Computed values

chalcopyrite MgSiN2 (space group I-42d), -1.2% biaxial strain in the (001) plane by LAK → orientationally averaged effective hole mass (harmonic average) 1.628 m_0, strain energy per atom 2.050 meV atom⁻¹, mean in-plane stress σ∥ (positive = tensile) -2.595 GPa
antiperovskite Mn4N (space group Pm-3m) by r2SCAN meta-GGA → single-crystal elastic constant C44 67.13 GPa, maximum spin magnetic moment on a single atom 3.968 Bohr magnetons, Voigt-Reuss-Hill Poisson ratio ν_VRH 0.295, longitudinal sound speed in the polycrystalline material 5.478 km s⁻¹, speed of sound (shear waves, polycrystal) 2.952 km s⁻¹, ΘD (elastic) 421.1 K; vs measured: ordered moment = 3.53 μB (ε, for Mn, 300 K, corner site Mn I (0,0,0), neutron diffraction)
Ag3Co3NiRu (space group P1), 47% unlike-species pairs, P1 ordering by DFT (PBEsol) → average volume per atom 13.2 Å3/atom
Mg2S5Zn3 (space group I-4m2), keeping the Mg2Cd3S5 lattice by DFT (PBEsol) → effective mass of electrons 0.18 m_0
C2InMo3 (space group P63/mmc) by DFT (PBEsol) → density of states within about 0.4 eV of the Fermi energy 0.670 states/eV per atom, isotropic shear modulus μ (Hill approximation) 96.14 GPa, E_VRH 251.7 GPa, single-crystal elastic constant C11 359.9 GPa, single-crystal elastic constant C12 152.0 GPa, single-crystal elastic constant C13 150.9 GPa
Cu5Ru3Ta8 (space group P4mm) by r2SCAN meta-GGA → B0 222 GPa
W3ZrS7Te (space group P3m1), +0.8% biaxial strain in the (0001) plane by HSE06+D3(BJ) → calculated electronic band gap 0.00 eV
CdPb2S4Sn (space group R-3m) by DFT (PBEsol) → average volume per atom 23.6 Å3/atom
Ti5Zn3 (space group Cmmm), keeping the Ti5Al3 lattice by HSE06 hybrid DFT → density of states within about 0.2 eV of the Fermi energy 0.678 states/eV per atom
Au2Ga2Sr (space group Fddd) by HSE06 hybrid DFT → calculated electronic band gap 0.00 eV
GaNiPdY2 (space group Imm2), keeping the Y2NiPdSi lattice by r2SCAN meta-GGA (remark: doubtful: the average over energy may be far from the value at the Fermi level itself, and can even change the other way) → density of states within about 0.2 eV of the Fermi energy 0.676 states/eV per atom
Cd7MgSeTe7 (space group R3m) by HSE06 hybrid DFT → calculated electronic band gap 1.36 eV